{"compound": "Ag-doped Σ5 (210)[001] symmetric tilt grain boundary in fcc Cu", "system": "Cu-site substitution, solute areal density 1.17 nm⁻²", "method": "LAK + Landauer transport", "remark": "the same calculation in r2SCAN missed its lab check on pure metals' clean boundaries", "solute-induced increase in specific grain boundary resistance [fΩ m²]": 0.016, "area-specific resistance [fΩ m²]": 0.162, "mean electron reflectance [%]": 15.7, "G/A (Landauer) [×10¹⁵ S/m²]": 0.9728}